| Formula | System | Method | Bond length from Cu to the ligand's carbonyl O [Å] | d$_{min}$(Cu–OH2) [angstrom] | Maximum Cu–O(water) bond length [angstrom] |
|---|---|---|---|---|---|
| aqueous [Cu(CH4N2O)(H2O)2]⁺ | distorted T-shaped, singlet, ligand bound by 1 carbonyl O; ligand, in any protonation state: urea | B3LYP-D4/C-PCM with no outer waters | 1.914 | 1.966 | 2.363 |